DFT results

compound & system & functional & remark & result \\
\hline
H_i defect in amorphous In-Ga-Sn oxide, cation ratio In:Ga:Sn = 4:1:1 & number of atoms: 155, sample index: 6, Fermi level: CBM, reference: ½H2 & DD-PBE0 & a learned potential made the glass; not checked against measurements & minimum formation energy among the sites for charge +1 -1.38 eV; lowest formation energy over sites at charge -1, considering only hydride configurations at -1 0.82 eV \\
oxygen vacancy in 2:1:2 amorphous In-Ga-Zn oxide (In:Ga:Zn cation ratio) & number of atoms: 161, sample index: 7, Fermi level: CBM, reference: ½O2 & HISS & a learned potential made the glass; not checked against measurements & minimum formation energy among the sites for charge +2 2.57 eV \\
H_i defect in amorphous In-Si-Zn oxide, cation ratio In:Si:Zn = 3:1:2 & number of atoms: 145, sample index: 2, Fermi level: CBM, reference: ½H2 & DD-PBE0 & a learned potential made the glass; not checked against measurements & minimum formation energy among the sites for charge +1 -0.62 eV; lowest formation energy over sites at charge -1, considering only hydride configurations at -1 -0.08 eV \\
interstitial H in amorphous In-Si oxide (In:Si = 14:1) & 152-atom sample no. 6, Fermi level at the conduction band minimum, against ½H2 & HSE06 & a learned potential made the glass; not checked against measurements; the trap may ionise in a larger cell; includes a lasting rearrangement of the glass & formation energy E_f at the most favorable site for OH with two neighboring trapped electrons at charge -1 0.41 eV \\
H_i defect in amorphous In-Ga-Mg oxide, cation ratio In:Ga:Mg = 1:1:1 & number of atoms: 154, sample index: 6, Fermi level: CBM, reference: ½H2 & HISS & a learned potential made the glass; not checked against measurements; includes a lasting rearrangement of the glass & formation energy E_f at the most favorable site for OH with two neighboring trapped electrons at charge -1 -1.18 eV \\
oxygen vacancy in 10:1:1 amorphous In-Ga-Zn oxide (In:Ga:Zn cation ratio) & number of atoms: 177, sample index: 1, Fermi level: CBM, reference: ½O2 & HISS & a learned potential made the glass; not checked against measurements & minimum formation energy among the sites for charge +2 2.27 eV \\
H interstitial in amorphous In-Mg-O (In:Mg = 5:1) & number of atoms: 145, sample index: 5, Fermi level: CBM, reference: ½H2 & HSE06 (relaxed in HSE06) & a learned potential made the glass; not checked against measurements & minimum formation energy among the sites for charge +1 -1.43 eV; lowest formation energy over sites at charge -1, considering only hydride configurations at -1 1.04 eV; formation energy E_f at the most favorable site for OH with two neighboring trapped electrons at charge -1 0.61 eV \\
H interstitial in amorphous In-Zn-O (In:Zn = 5:1) & number of atoms: 174, sample index: 7, Fermi level: CBM, reference: ½H2 & DD-PBE0 & a learned potential made the glass; not checked against measurements & formation energy E_f at the most favorable site for OH with two neighboring trapped electrons at charge -1 0.30 eV \\
interstitial H in amorphous In-W oxide (In:W = 5:1) & 165-atom sample no. 4, Fermi level at the conduction band minimum, against ½H2 & HISS & a learned potential made the glass; not checked against measurements & minimum formation energy among the sites for charge +1 -0.87 eV; lowest formation energy over sites at charge -1, considering only hydride configurations at -1 0.09 eV \\
interstitial H in amorphous In2O3 & 180-atom sample no. 7, Fermi level at the conduction band minimum, against ½H2 & HSE06 & a learned potential made the glass; not checked against measurements & minimum formation energy among the sites for charge +1 -1.53 eV \\
interstitial H in amorphous In-W-Zn oxide (In:W:Zn = 3:1:2) & 155-atom sample no. 2, Fermi level at the conduction band minimum, against ½H2 & DD-PBE0 & a learned potential made the glass; not checked against measurements & minimum formation energy among the sites for charge +1 -0.18 eV; lowest formation energy over sites at charge -1, considering only hydride configurations at -1 -0.33 eV \\
interstitial H in amorphous Ga-Zn oxide (Ga:Zn = 2:1) & 168-atom sample no. 5, Fermi level at the conduction band minimum, against ½H2 & HISS & a learned potential made the glass; not checked against measurements & minimum formation energy among the sites for charge +1 0.12 eV \\
oxygen vacancy (V_O) in amorphous gallium zinc oxide with Ga:Zn = 5:1 & number of atoms: 174, sample index: 4, Fermi level: CBM, reference: ½O2 & HISS & a learned potential made the glass; not checked against measurements & minimum formation energy among the sites for charge +2 4.53 eV \\
interstitial H in amorphous In-Ga-Zn oxide (In:Ga:Zn = 5:1:6) & 162-atom sample no. 5, Fermi level at the conduction band minimum, against ½H2 & HSE06 (relaxed in HSE06) & a learned potential made the glass; not checked against measurements & lowest formation energy over sites at charge -1, considering only hydride configurations at -1 0.44 eV \\
H interstitial in amorphous In-Zn-O (In:Zn = 1:2) & number of atoms: 156, sample index: 5, Fermi level: CBM, reference: ½H2 & DD-PBE0 & a learned potential made the glass; not checked against measurements; includes a lasting rearrangement of the glass & formation energy E_f at the most favorable site for OH with two neighboring trapped electrons at charge -1 -0.03 eV \\
H interstitial in amorphous In-Sn-O (In:Sn = 9:1) & number of atoms: 153, sample index: 6, Fermi level: CBM, reference: ½H2 & HSE06 & a learned potential made the glass; not checked against measurements & minimum formation energy among the sites for charge +1 -1.89 eV; lowest formation energy over sites at charge -1, considering only hydride configurations at -1 1.26 eV \\
H interstitial in amorphous In-Si-O (In:Si = 5:1) & number of atoms: 155, sample index: 6, Fermi level: CBM, reference: ½H2 & HSE06 (relaxed in HSE06) & a learned potential made the glass; not checked against measurements & minimum formation energy among the sites for charge +1 -1.53 eV; lowest formation energy over sites at charge -1, considering only hydride configurations at -1 0.65 eV \\
interstitial H in amorphous In-Sn-Zn oxide (In:Sn:Zn = 3:1:2) & 145-atom sample no. 2, Fermi level at the conduction band minimum, against ½H2 & DD-PBE0 & a learned potential made the glass; not checked against measurements & minimum formation energy among the sites for charge +1 -1.05 eV; lowest formation energy over sites at charge -1, considering only hydride configurations at -1 0.66 eV \\